First-principles data

## InSe [R3m]
HSE06+D3 results
calculated min. direct gap: 1.13 eV
D_calc: 5.72 g/cm3
decomposition energy ΔEd (compound minus competing phases): 7 meV per atom
observed: smallest direct gap = 1.35 eV (rhombohedral), density = 5.59 g/cm³ (rhombohedral)

## Se2 Te1 Y2 [Pnma]
HSE06 hybrid DFT results
calculated min. direct gap: 0.84 eV

## chalcopyrite ZnGeSb2
HSE06 hybrid DFT results
calculated min. direct gap: 0.61 eV

## InAl3As4 [P-43m]
HSEsol results
calculated min. direct gap: 2.09 eV
calculated band-gap energy (incl. SOC): 1.96 eV
D_calc: 4.35 g/cm3
decomposition energy ΔEd (compound minus competing phases): 9 meV per atom

## AlTa2O6 [P42/mnm]
HSE06 hybrid DFT results
calculated min. direct gap: 1.55 eV
calculated band-gap energy (incl. SOC): 1.45 eV
D_calc: 8.39 g/cm3
decomposition energy ΔEd (compound minus competing phases): 43 meV per atom

## dolomite-type barium titanium borate [R-3]
HSE06 hybrid DFT results
calculated min. direct gap: 4.36 eV
D_calc: 4.16 g/cm3
decomposition energy ΔEd (compound minus competing phases): 1 meV per atom

## As2 Ba2 Zn1 [Ibam]
HSE06 hybrid DFT results
calculated min. direct gap: 1.36 eV

## As4 Be1 Ca1 Si2 [I-4]
HSE06 hybrid DFT results
calculated min. direct gap: 1.56 eV
D_calc: 3.68 g/cm3
decomposition energy ΔEd (compound minus competing phases): 248 meV per atom

## CaPbTi2O6 [Amm2]
HSE06 hybrid DFT results
calculated min. direct gap: 3.71 eV
calculated band-gap energy (incl. SOC): 3.69 eV

## delafossite LaCuO2 [R-3m]
HSE06 hybrid DFT results
calculated min. direct gap: 3.94 eV
calculated band-gap energy (incl. SOC): 3.86 eV

## Li2Tl2GeTe4 [Ibam]
HSE06 hybrid DFT results
calculated min. direct gap: 1.29 eV
calculated band-gap energy (incl. SOC): 0.78 eV

## cadmium pyroniobate [Fd-3m]
HSE06 hybrid DFT results
calculated min. direct gap: 4.09 eV
calculated band-gap energy (incl. SOC): 3.59 eV
D_calc: 6.22 g/cm3
decomposition energy ΔEd (compound minus competing phases): 13 meV per atom
observed: density = 6.28 g/cm³ (cubic, 298 K)

## Ga4Sb3As [I-42m]
HSE06 hybrid DFT results
calculated min. direct gap: 0.88 eV
observed: GaAs0.25Sb0.75 (alloy, F-43m): band gap = 0.68 eV (polycrystal, 300 K, optical)

## zinc silicate phase III
HSE06 hybrid DFT results
calculated min. direct gap: 4.71 eV
observed: Zn2SiO4 (willemite, R-3): band gap = 5.4 eV

## Sn5W8O22 [P63/m]
HSE06 hybrid DFT results
calculated min. direct gap: 2.40 eV

## As1 In1 Te1 Zn1 [R3m]
HSE06+D3 results
calculated min. direct gap: 1.15 eV
D_calc: 5.78 g/cm3
decomposition energy ΔEd (compound minus competing phases): 15 meV per atom